When migration of the Sb interstitial in 4H-SiC (space group P6$_3$mc, #186) (path: the lowest for long-range travel within one plane, charge +3) is calculated with r2SCAN (remark: a rival form or path lies close; not checked against measurements), the migration barrier at a hydrostatic volumetric strain of -1.5% is 3.972 eV, the migration barrier at a hydrostatic volumetric strain of +1.5% is 3.884 eV, the migration barrier E$_m$ (ε$_{biaxial}$ = -2%, (001) plane) is 4.093 eV, the migration barrier E$_m$ (ε$_{biaxial}$ = +2%, (001) plane) is 3.666 eV, the E$_m$ under [100] uniaxial stress at -1% strain (most favourable orientation) is 3.880 eV and the E$_m$ under [100] uniaxial stress at +1% strain (most favourable orientation) is 3.832 eV. When vacancy-mediated Ge diffusion on the Co sublattice in α-Co (path: the lowest for long-range travel) is calculated with RPBE (remark: a rival form or path lies close; this method missed its lab check), the migration barrier at a hydrostatic volumetric strain of -1.5% is 0.971 eV, the migration barrier at a hydrostatic volumetric strain of +1.5% is 0.903 eV, the migration barrier E$_m$ (ε$_{biaxial}$ = -2%, (001) plane) is 0.993 eV, the migration barrier E$_m$ (ε$_{biaxial}$ = +2%, (001) plane) is 0.863 eV, the E$_m$ under [100] uniaxial stress at -1% strain (most favourable orientation) is 0.892 eV and the E$_m$ under [100] uniaxial stress at +1% strain (most favourable orientation) is 0.902 eV. We ran r2SCAN on vacancy-mediated S diffusion on the O sublattice in α-Al$_2$O$_3$ (space group R$\bar{3}$c, #167) (path: the lowest for long-range travel, charge +2) (remark: a rival form or path lies close; not checked against measurements) and found that its migration barrier at a hydrostatic volumetric strain of -1.5% is 2.441 eV, its migration barrier at a hydrostatic volumetric strain of +1.5% is 2.242 eV, its migration barrier E$_m$ (ε$_{biaxial}$ = -2%, (001) plane) is 2.755 eV, its migration barrier E$_m$ (ε$_{biaxial}$ = +2%, (001) plane) is 1.960 eV, its E$_m$ under [100] uniaxial stress at -1% strain (most favourable orientation) is 2.414 eV and its E$_m$ under [100] uniaxial stress at +1% strain (most favourable orientation) is 2.271 eV. When Co migration by the vacancy mechanism in fcc Ir (space group Fm-3m) (path: the lowest for long-range travel, on Ir's site, paired with a vacancy of Ir) is calculated with PBEsol (remark: this method missed its lab check), the migration barrier at a hydrostatic volumetric strain of -1.5% is 2.395 eV, the migration barrier at a hydrostatic volumetric strain of +1.5% is 2.226 eV, the E$_m$ under [100] uniaxial stress at -1% strain (most favourable orientation) is 2.278 eV and the E$_m$ under [100] uniaxial stress at +1% strain (most favourable orientation) is 2.172 eV.